amorphous SiO2 with 4.1 OH per nm², reaction O-[C5H13O2Si]* + HfCp(NMe2)3 → O-Hf(C5H5)(NMe2)2* + [C5H13O2Si]NMe2 (HfCp(NMe2)3 = (cyclopentadienyl)tris(dimethylamido)hafnium) at a full inhibitor layer of trimethoxy(propyl)silane (bound by Si(nPr)(OMe)3 + H* → SiC5H13O2* + CH4O; 2.8 per nm²), 1.45 nm² cell; HSE06-D3(BJ)//r2SCAN+rVV10 (remark: not checked against measurements; from a constrained structure, not a true saddle; one patch of a glass that a learned potential made; the slab has a lower form); apparent activation energy relative to the separated reactants 3.83 eV; activation barrier relative to the adsorbed state 4.55 eV